Simulation summary

formula	symmetry	system	method	result	measured
NbTaLi2O6	R3	O_i^{×}, 40 atoms per supercell, pure elements as reference	MACE-MPA-0 (machine-learned potential)	energy of formation 1.7 eV	-
CsRbLu2Se4	C2/m	(010) surface, 6.3 Å film	GGA-PBE	valence band maximum below the vacuum level 3.9 eV	-
Sn3GeSe8	P-3m1	2D slab, 1L	PBE+D3(BJ)	ΔHf -0.2 eV per atom	-
calcite-type aluminium orthoborate	-	Si_Al, on 1 of 8 sublattice sites	GGA-PBEsol	total magnetization of the cell 1 Bohr magnetons; largest local spin magnetic moment μ_spin 0.257 Bohr magnetons	-
BiSbSeTe2	R3m	2D slab, 1L	PBE+D3(BJ)	calculated bandgap energy 1.0 eV	-
HSnPO3	Cc	2D slab, 1L	LDA	E_vac − E_CBM 2.2 eV	-
Al2LiNaSe4(110) surface	C222_1	d_slab = 13.2 Å	r²SCAN+rVV10	calculated minimum direct band gap 2.982 eV	-
Nb3As3I2Br	Cm	-	GGA-PBE	atomic volume 26 Å3/atom	-
alpha-cristobalite silicon(IV) oxide(001) surface	-	d_slab = 7.1 Å	BKS (force field)	surface energy γ 3.1 J m⁻²	SiO2 (amorphous): mean surface energy = 0.26 J/m² (296 K, total surface energy, anhydrous, heat of solution)
Tl2Na8Cl7FBr2	Pm	-	GGA-PBEsol	hole eff. mass (directional harmonic avg.) 1.232 m₀; ΔH_mix relative to Na4TlCl4Br (R-3m) and Na4TlF4Br (R-3m) 8.928 meV per atom	-
ZnMgF4	Cmmm	-	PET-MAD-S 1.6 (machine-learned potential)	ΔHf -3.2 eV per atom	-
YRbS2(11-20) surface	R-3m	d_slab = 8.2 Å	GGA-PBE	E_vac − E_CBM 2.0 eV	-
W3Mo2	C2/m	(100) surface, 6.4 Å film	LDA	surface energy γ 3.9 J m⁻²	-
AgP2VSe6	C2	sheet, 2 layers	r²SCAN+D3(BJ)	average distance from each atom to its closest neighbor 2.286 Å; thickness between the outermost atoms 10.22 Å; average interlayer distance d 6.710 Å	-
Sb2SeTe2	P1	Te_Se^{×} (6-fold site), 30-atom supercell	PBE+D3	calculated HOMO-LUMO energy gap ΔEHL 0.180 eV	-
Y7LaO8H8	P4mm	-	MACE-MPA-0 (machine-learned potential)	ΔHf -2.4 eV per atom	-